hybrid DFT (HSE06) gives Al2 Y1 [Fd-3m, cubic] (remark: not checked against measurements) an areal ballistic conductance for transport normal to the (001) plane of 0.403 ×10¹⁵ S/m², an areal ballistic conductance for transport normal to the (110) plane of 0.413 ×10¹⁵ S/m², an areal ballistic conductance for transport normal to the (111) plane of 0.407 ×10¹⁵ S/m² and a direction-averaged specific Sharvin conductance of 0.413 ×10¹⁵ S/m². hybrid DFT (HSE06) predicts that O vacancy in amorphous Al2O3 stack with TaN(001) electrodes and 4.8 extra O per nm² (amorphous Al2O3 region, 9.5 Å away from the last atomic plane of the electrode at interface 1, bonded to 2×Al, 8.0×10¹³ cm⁻²) (remark: one site in one model; includes a wider rearrangement of the stack; not checked against measurements) has an E_f(EF,electrode) relative to molecular O2 of 5.79 eV, an O scavenging energy with the electrode interior taking up this site's O interstitially (negative = energy gain) of 5.32 eV and a reaction energy for moving this site's oxygen atom to the nearer interface (negative = exothermic) of 3.42 eV. DD-PBE0 predicts that an interstitial O2 molecule in amorphous In-Ga-Zn oxide (In:Ga:Zn = 2:1:1) (at a site beside a void where it rests at charge 0 as a triplet O2 molecule, with O bonded to In at 2.43 Å, and O bonded to no metal) (remark: a learned potential made the glass; not checked against measurements, and a related check on crystals missed; one site in one model) has an effective correlation energy U_eff of 0.61 eV. r2SCAN+rVV10 predicts that (Ca, Hf) co-doped layered hexagonal AlN with 16.7% Ca and 16.7% Hf on the cation sites, layers held flat (zero stress, one Al32Ca8Hf8N48 special quasirandom structure (SQS)) has an effective coordination number of N of 4.1 and a mean bond length of nitrogen atoms of 2.017 Å. r2SCAN+rVV10 on rescaled rev-vdW-DF2 geometries predicts that the Mo_Ru defect 4.3 Å beneath the Al-terminated (100) surface of RuAl (remark: the same calculation in rev-vdW-DF2 missed its lab check on pure metals) has a ΔE_sub (Mo from Mo(s), Ru to Ru(s)) of 1.12 eV. HSE06 on r2SCAN+rVV10 geometries predicts that polar orthorhombic ZrO2 (space group Pca2_1) with 3.12% of the cations replaced by La and 1.56% of the anions replaced by F (σ = 0, Zr31LaO63F SQS (one configuration), homogeneous P reversal through P4_2/nmc) has a theoretical E_gap (at the transition state) of 5.8 eV. ωB97M-V//ωB97X-D3(BJ) predicts that the gas-phase dissociative ionization e⁻ + 1,3-C4F6 → C2F3⁺ + C2F3 + 2 e⁻ (parent molecule: hexafluoro-1,3-butadiene) (remark: a ground state's spin is unsure) has a 0 K thermochemical threshold energy of 15.39 eV. r2SCAN+rVV10 predicts that a single Mo adatom on W(110) with Ga in a quarter of its top layer (remark: the added element's arrangement is assumed) has a nearest W neighbor distance at the minimum-energy binding site of 2.44 Å, a height h at the preferred adsorption site, above the top atom of the clean surface of 1.52 Å, a Bader charge in the most favourable adsorption site of -0.08 e and an absolute Hirshfeld spin moment of the adatom at its most stable site of 0.00 μ_B. DFT (r2SCAN) predicts that an O atom (bonded to 2 In, 1 Ga and 1 Zn; 3.31 Å from the defect) at an O vacancy holding two H (charge 0; as two H on metals; the missing O was bonded to 3 In and 1 Ga; nearest metals Ga at 1.7 Å, In at 2.1 Å, In at 2.3 Å, In at 2.6 Å and Zn at 3.4 Å) in amorphous InGaZnO4 (remark: such values missed their lab check; a learned potential made the glass) has an oxygen-17 quadrupolar coupling C_Q of 2.27 MHz and a quadrupolar asymmetry of 0.73. transition-state theory on rev-vdW-DF2//r2SCAN+rVV10 predicts that the etch step Cl2(g) → Cl (on 1 O) + Cl (on 1 Ti) (Cl2 breaking its Cl-Cl bond) on pristine rutile TiO2(110) (periodic surface cell, 1.15 nm² in area) (remark: not checked against measurements; sensitive to the slab's thickness) has a log10(rate/s⁻¹) per free site, from the gas at 1 Torr and 25 °C of -0.5, a log10(rate/s⁻¹) per free site, from the gas at 1 Torr and 250 °C of 0.5, a log10(rate/s⁻¹) per free site, from the gas at 1 Torr and 600 °C of 1.2, a base-10 logarithm of the forward rate constant in s⁻¹ at 25 °C, with the adsorbed state as the initial state of 2.3, a base-10 logarithm of the forward rate constant in s⁻¹ at 250 °C, with the adsorbed state as the initial state of 6.3 and a base-10 logarithm of the forward rate constant in s⁻¹ at 600 °C, with the adsorbed state as the initial state of 8.4. hybrid DFT (HSE06) predicts that Ga2 H2 Sr1 [P-3m1, trigonal] (geometry optimized at the r²SCAN level) (remark: its Fermi surface is small, so slight doping could change this greatly) has a ρλ along the a axis at constant λ of 257 ×10⁻¹⁶ Ω m², a product of bulk resistivity and electron mean free path for current along c, with constant mean free path of 324 ×10⁻¹⁶ Ω m² and a ρλ product (constant mean free path, from the direction-averaged conductivity) of 276 ×10⁻¹⁶ Ω m². ωB97M(2)//PBE0-D3(BJ) gives the gas-phase reaction TaCl2 → TaCl + Cl (remark: a ground state's spin is unsure; spin-orbit coupling is treated only roughly; the program warned about an electronic state) a ΔH_diss(298 K) of the bond of 531.7 kJ mol⁻¹.